formula	case	functional	remark	result
the product complex of the gas-phase reaction Al(CH3)3 + Si(NH2)(OSiH3)3 → Al(CH3)2(NH2) + Si(CH3)(OSiH3)3	singlet; second reactant: a molecular model of an amino group on oxide; surface modeled: silicon oxynitride	ωB97X-D3(BJ)	-	Si-C bond distance (bond that forms during the reaction) 1.84 angstrom; Mayer bond order of the Si–C bond formed in the reaction 1.23
post-reaction complex for the gas-phase ligand metathesis Ir(CH2CHCH2)(CO)3 + SiH2Cl2 → IrCl(CO)3 + SiH2ClCH2CHCH2	spin-zero state	ωB97X-D3(BJ)	-	Si-C bond distance (bond that forms during the reaction) 1.86 angstrom; Mayer bond order of the Si–C bond formed in the reaction 1.08
the intermediate in the aqueous cleavage of the Si-C bond of Si(OH)3-CH2SiH3 (a cluster model of SiC or SiCO) by HF	no further explicit waters, etchant at 1 mol/L, associative path; at this point: adduct	B3LYP-D4/C-PCM	-	Si(central)–C(leaving) bond length 1.864 angstrom; interatomic distance between Si and F in the new bond 1.725 angstrom; ∠(new ligand–central atom–leaving group) 93 °
gaseous Si(CF3)Cl⁺	doublet, cation of: chloro(trifluoromethyl)silicon	ωB97X-D3(BJ)	-	R_Si–C 2.076 angstrom; R_Si–Cl 1.956 angstrom; θ_C-Si-Cl 110 °
gaseous Si(CF3)2⁻	doublet, anion of: bis(trifluoromethyl)silicon	ωB97X-D3(BJ)	-	centre-to-ligand Si–C distance 1.989 angstrom; bond angle ∠(C–Si–C) 93 °
the transition state of the gas-phase ligand exchange Ir(CH2CHCH2)(CO)3 + Si2H6 → IrH(CO)3 + CH2CHCH2SiH2SiH3	singlet path, step 2 of 2	ωB97X-D3(BJ)	-	Si-C bond distance (bond that forms during the reaction) 2.12 angstrom; Mayer bond order of the Si–C bond formed in the reaction 0.75
gas-phase formation of SiCl2(CH3)2 and Al(CH3)Cl2 from SiCl(CH3)3 and AlCl3 via ligand exchange	-	ωB97X-D3(BJ)	-	length of the reacting Si–C bond in the first reactant 1.86 angstrom; Mayer bond order of the reacting Si-C bond in the first reactant 1.15; Si Hirshfeld charge (first reactant) 0.39 e; internuclear distance of the reacting Al–Cl bond in the second reactant 2.07 angstrom; Mayer bond order of the reacting Al-Cl bond in the second reactant 1.27; Hirshfeld atomic charge q(Al) in the second reactant 0.54 e
first transition state in the aqueous cleavage of the Si-C bond of Si(OSiH3)(OH)2-CH3 (a cluster model of a low-k organosilicate) by water	3 further explicit waters, in pure water, associative path; at this point: Si-O forms and 2 H transfers	B3LYP-D4/C-PCM	-	Si(central)–C(leaving) bond length 1.880 angstrom; imaginary frequency (absolute value) 741 1/cm; Si···O distance for the bond being formed 1.840 angstrom; angle of the bond being formed to the leaving-group bond 94 °
the product complex of the gas-phase ligand exchange Rh(CH2CHCH2)3 + SiH2Cl2 → RhH(CH2CHCH2)2 + SiHCl2CH2CHCH2	singlet	ωB97X-D3(BJ)	-	Si-C bond distance (bond that forms during the reaction) 1.88 angstrom; Mayer bond order of the Si–C bond formed in the reaction 1.07
first transition state in the aqueous cleavage of the Si-C bond of Si(OH)3-CH2OH (a cluster model of a low-k film, as made or after a plasma) by OH⁻	3 further explicit waters, etchant at 1 mol/L, associative path; at this point: Si-O forms	B3LYP-D4/C-PCM	-	Si(central)–C(leaving) bond length 1.894 angstrom; imaginary frequency (absolute value) 194 1/cm; Si···O distance for the bond being formed 2.328 angstrom; angle of the bond being formed to the leaving-group bond 82 °
the transition state of the gas-phase protolysis SiH(CH3)3 + HCOOH → SiH(CH3)2(OCHO) + CH4	singlet path	ωB97X-D3(BJ)	-	breaking silicon–carbon bond distance 2.12 angstrom; Si-C Mayer bond order (breaking bond) 0.67; breaking hydrogen–oxygen bond distance 1.32 angstrom; H-O Mayer bond order (breaking bond) 0.39; incipient Si–O bond distance 2.10 angstrom; MBO(Si···O) for the bond being formed 0.49
transition state for formation of Rh(SiH3)(CO)2 and SiH3CH2CHCH2 from Rh(CH2CHCH2)(CO)2 and Si2H6 by homogeneous vapor-phase silylation	singlet PES, step 1/2	ωB97X-D3(BJ)	-	Si-C bond distance (bond that forms during the reaction) 3.32 angstrom; Mayer bond order of the Si–C bond formed in the reaction 0.00
second transition state in the aqueous oxidation of the Si-C bond of Si(OSiH3)3-CH3 (a cluster model of a low-k organosilicate) by H2O2	3 further explicit waters, etchant at 1 mol/L, multistep oxidation; at this point: C-O forms, Si-C breaks and O-O breaks	B3LYP-D4/C-PCM	-	Si(central)–C(leaving) bond length 1.990 angstrom; imaginary frequency (absolute value) 552 1/cm
intermediate of the gas-phase reaction Ru(C2H5)Cp(CO)2 + Si(NH2)4 → Ru(NH2)Cp(CO)2 + Si(NH2)3(CH2CH3)	singlet, with both the old and the new bonds, off the path; second reactant: a molecular model of an amino group; surface modeled: silicon nitride	ωB97X-D3(BJ)	-	Si-C bond distance (bond that forms during the reaction) 2.04 angstrom; Mayer bond order of the Si–C bond formed in the reaction 0.85
the second transition state in the aqueous cleavage of the Si-C bond of Si(OH)3-CH2SiH3 (a cluster model of SiC or SiCO) by F⁻ with NH4⁺	3 further explicit waters, etchant at 1 mol/L, its parts already together, associative path; at this point: Si-C breaks and H transfer	B3LYP-D4/C-PCM	-	Si(central)–C(leaving) bond length 2.795 angstrom; imaginary frequency (absolute value) 312 1/cm
second transition state in the aqueous cleavage of the Si-C bond of Si(OH)3-CH3 (a cluster model of a low-k organosilicate) by water	3 further explicit waters, in pure water, associative path; at this point: Si-C breaks and H transfer	B3LYP-D4/C-PCM	-	Si(central)–C(leaving) bond length 2.107 angstrom; imaginary frequency (absolute value) 1314 1/cm
gaseous SiMe2Cl2⁻	doublet, anion of: dichlorodimethylsilane	ωB97X-D3(BJ)	the ion is at best metastable	centre-to-ligand Si–C distance 1.895 angstrom; centre-to-ligand Si–Cl distance 2.327 angstrom; bond angle ∠(C–Si–C) 108 °; θ_C-Si-Cl 96 °; bond angle ∠(Cl–Si–Cl) 160 °
gaseous Si(vinyl)F3	-	PBE0-D3(BJ)	-	interatomic distance between the central silicon atom and the carbon atom of the ligand 1.824 angstrom; interatomic distance between the central silicon atom and the fluorine atom of the ligand 1.577 angstrom; IAO charge on the central Si 1.93 e; net Bader charge on the Si center 3.22 e
the intermediate in the aqueous cleavage of the Si-C bond of Si(OH)F2-CH2SiH3 (a cluster model of SiC or SiCO) by acid hydrolysis with H3O⁺	3 further explicit waters, etchant at 1 mol/L, associative path; at this point: adduct	B3LYP-D4/C-PCM	a structure keeps a stray imaginary mode	Si(central)–C(leaving) bond length 1.849 angstrom
the reactant complex of the gas-phase reaction CoCp(CO) + Si(CH3)(OSiH3)3 → Co(Si(OSiH3)3)(CH3)Cp(CO)	triplet; second reactant: a molecular model of a methyl; surface modeled: a low-k organosilicate	ωB97X-D3(BJ)	-	length of the Si–C bond that is cleaved in the reaction 1.84 angstrom; Mayer bond order of the Si–C bond broken in the reaction 1.23; Co-Si bond distance (bond that forms during the reaction) 3.29 angstrom; Mayer bond order of the Co–Si bond formed in the reaction 0.02; Co-C bond distance (bond that forms during the reaction) 3.32 angstrom; Mayer bond order of the Co–C bond formed in the reaction 0.02
gas-phase protolysis Si(CH3)3(N(CH3)2) + CH3OH → Si(CH3)2(N(CH3)2)(OCH3) + CH4	-	ωB97X-D3(BJ)	-	length of the reacting Si–C bond in the first reactant 1.87 angstrom; Mayer bond order of the reacting Si-C bond in the first reactant 1.13; Si Hirshfeld charge (first reactant) 0.41 e; internuclear distance of the reacting H–O bond in the second reactant 0.96 angstrom; Mayer bond order of the reacting H-O bond in the second reactant 0.98
second transition state in the aqueous cleavage of the Si-C bond of Si(OH)3-CH2NH2 (a cluster model of a low-k film, as made or after a plasma) by HF	3 further explicit waters, etchant at 1 mol/L, associative path; at this point: Si-C breaks and H transfer	B3LYP-D4/C-PCM	-	Si(central)–C(leaving) bond length 2.744 angstrom; imaginary frequency (absolute value) 359 1/cm
gaseous SiMe2F⁻	singlet, anion of: fluorodimethylsilicon	ωB97X-D3(BJ)	-	centre-to-ligand Si–C distance 1.943 angstrom; R_Si–F 1.707 angstrom; bond angle ∠(C–Si–C) 96 °; θ_C-Si-F 98 °
second transition state in the aqueous cleavage of the Si-C bond of Si(OH)3-C≡CH (a cluster model of a low-k film, as made or after a plasma) by OH⁻	3 further explicit waters, etchant at 1 mol/L, associative path; at this point: Si-C breaks and H transfer	B3LYP-D4/C-PCM	-	Si(central)–C(leaving) bond length 2.584 angstrom; imaginary frequency (absolute value) 181 1/cm
first transition state in the aqueous cleavage of the Si-C bond of Si(OH)3-CH3 (a cluster model of a low-k organosilicate) by OH⁻	3 further explicit waters, etchant at 1 mol/L, associative path; at this point: Si-O forms	B3LYP-D4/C-PCM	-	Si(central)–C(leaving) bond length 1.864 angstrom; imaginary frequency (absolute value) 168 1/cm; Si···O distance for the bond being formed 2.380 angstrom; angle of the bond being formed to the leaving-group bond 83 °
first transition state in the aqueous cleavage of the Si-C bond of Si(CH3)2(OH)-CH3 (a cluster model of a low-k organosilicate) by water	3 further explicit waters, in pure water, dissociative path; at this point: Si-C breaks and 3 H transfers	B3LYP-D4/C-PCM	-	Si(central)–C(leaving) bond length 2.060 angstrom; imaginary frequency (absolute value) 1243 1/cm
second transition state in the aqueous cleavage of the Si-C bond of SiF3-CH3 (a cluster model of a low-k organosilicate) by HF2⁻	3 further explicit waters, etchant at 1 mol/L, associative path; at this point: Si-F forms and H transfer	B3LYP-D4/C-PCM	-	Si(central)–C(leaving) bond length 1.880 angstrom; imaginary frequency (absolute value) 221 1/cm; Si···F distance for the bond being formed 2.225 angstrom; angle of the bond being formed to the leaving-group bond 179 °
gaseous SiMe(NH2)3	-	PBE0-D3(BJ)	-	interatomic distance between the central silicon atom and the carbon atom of the ligand 1.867 angstrom; interatomic distance between the central silicon atom and the nitrogen atom of the ligand 1.723 angstrom; IAO charge on the central Si 1.48 e; net Bader charge on the Si center 3.10 e
transition state of the gas-phase reaction Ru(C2H5)Cp(CO)2 + SiH(NH2)3 → RuHCp(CO)2 + Si(NH2)3(CH2CH3)	singlet path; second reactant: a molecular model of a hydride on nitride; surface modeled: silicon nitride	ωB97X-D3(BJ)	-	incipient Si–C bond distance 2.36 angstrom; MBO(Si···C) for the bond being formed 0.36
first intermediate in the aqueous cleavage of the Si-C bond of Si(OH)F2-CH2SiH3 (a cluster model of SiC or SiCO) by HF2⁻	3 further explicit waters, etchant at 1 mol/L, associative path; at this point: adduct	B3LYP-D4/C-PCM	-	Si(central)–C(leaving) bond length 1.905 angstrom
the second transition state in the aqueous cleavage of the Si-C bond of SiF3-CH3 (a cluster model of a low-k organosilicate) by water (helped by ethylenediamine)	3 further explicit waters, etchant at 1 mol/L, associative path; at this point: Si-O forms and H transfer	B3LYP-D4/C-PCM	-	Si(central)–C(leaving) bond length 1.910 angstrom; imaginary frequency (absolute value) 495 1/cm; Si···O distance for the bond being formed 1.961 angstrom; angle of the bond being formed to the leaving-group bond 176 °
first transition state in the aqueous oxidation of the Si-C bond of SiF3-CH3 (a cluster model of a low-k organosilicate) by peracetic acid	3 further explicit waters, etchant at 1 mol/L, multistep oxidation; at this point: 2 Si-O bonds form and H transfer	B3LYP-D4/C-PCM	-	Si(central)–C(leaving) bond length 1.843 angstrom; imaginary frequency (absolute value) 62 1/cm